Simulation summary

Mo1 Nb1 S8 Ta2 [Pmm2, orthorhombic], neutral V_S (next to 1 Nb and 2 Ta), periodic cell with 24 atoms by HSE06+D3(BJ) → average DOS within approximately ±0.4 eV of the Fermi level 0.286 states/eV per atom
Ag1 Bi1 P2 S6 [P-1, triclinic], As_S (site 2 of 6), 1 in every 24 substituted by DFT-LDA (remark: doubtful: it includes the strain energy of another functional's geometry) → substitution energy 1.6 eV